Crystal, Space group, Case, Method, Remark, Result
double perovskite strontium yttrium tantalate(010) surface, -, 11.7 Å film, HSE, -, mean NN distance 2.078 Å; slab thickness between the outermost nuclei 10.75 Å; smallest interatomic separation 1.853 Å
Mn6Co5Pt(001) surface, "Immm, no. 71", 18.2 Å film, r²SCAN, -, mean NN distance 2.471 Å; slab thickness between the outermost nuclei 16.50 Å; smallest interatomic separation 2.445 Å
TaSn2(010) surface, "Fddd, no. 70", 7.3 Å film, r²SCAN, -, mean NN distance 2.810 Å; slab thickness between the outermost nuclei 6.181 Å; smallest interatomic separation 2.752 Å
V3W2Al(110) surface, "P4/mmm, no. 123", 8.8 Å film, r²SCAN, -, mean NN distance 2.535 Å; slab thickness between the outermost nuclei 7.328 Å; smallest interatomic separation 2.454 Å
Hg3ZnSe2Te2(11-20) surface, "R3m, no. 160", 4.4 Å film, r²SCAN, -, mean NN distance 2.575 Å; slab thickness between the outermost nuclei 3.055 Å; smallest interatomic separation 2.377 Å
VSn2, P6422, "(0001) surface, 7.3 Å film", GGA-PBEsol, -, mean NN distance 2.817 Å; slab thickness between the outermost nuclei 5.165 Å; smallest interatomic separation 2.721 Å
CsRbTe3(110) surface, "Cmc2_1, no. 36", 20.5 Å film, HSE, -, mean NN distance 3.166 Å; slab thickness between the outermost nuclei 19.95 Å; smallest interatomic separation 2.744 Å
LiBaP, P-6m2, "(11-20) surface, 4.4 Å film", r²SCAN, -, mean NN distance 2.607 Å; slab thickness between the outermost nuclei 2.615 Å; smallest interatomic separation 2.317 Å
ditantalum carbide (Ta2C), "P-31m, no. 162", "(10-11)-oriented surface, 10.1 Å film", r²SCAN, -, mean NN distance 2.119 Å; slab thickness between the outermost nuclei 9.147 Å; smallest interatomic separation 2.028 Å
URh2Ge2(100) surface, "P4/nmm, no. 129", 6.2 Å film, GGA-PBEsol, not the ground state, mean NN distance 2.495 Å
CaYAuSn, F-43m, "(110) surface, 10.3 Å film", r²SCAN, -, mean NN distance 3.006 Å; slab thickness between the outermost nuclei 8.359 Å; smallest interatomic separation 2.924 Å
RbAuSeS2(010) surface, "C2/c, no. 15", 12.4 Å film, r²SCAN, -, mean NN distance 2.467 Å; slab thickness between the outermost nuclei 11.42 Å; smallest interatomic separation 2.244 Å